Computed values

Calculations on an O atom (neighbours Ga at 1.89 Å (which has 5 O), Zn at 2.11 Å (5 O), In at 2.14 Å (5 O), In at 2.29 Å (5 O); 2.58 Å from the defect) at an O vacancy holding one H (charge +1; as H on metal; the missing O was bonded to 3 In and 1 Zn; nearest metals Zn at 1.8 Å, In at 2.2 Å, In at 2.3 Å, In at 2.5 Å and Zn at 3.0 Å) in amorphous form of InGaZnO₄ with LAK on r2SCAN geometries (remark: such values missed their lab check; a learned potential made the glass) yield a nuclear quadrupole coupling constant C_Q of ¹⁷O of 3.88 MHz and a quadrupolar asymmetry parameter ηQ of 0.42. With r2SCAN+rVV10, we obtain for the band of the torsion of OH bonded to Si (the lower in wavenumber of 2 such; one mode per cell) at the reacting site after the step O-H* + SiMe3(NMe2) → O-SiMe2(NMe2)* + CH4 on a-SiO₂ (4.1 OH/nm²) (1.5 nm² cell) (remark: one small patch, and a learned potential made the glass; noisy force constants; the product may have lower forms) a contribution of the assigned motion to the band of 46 %.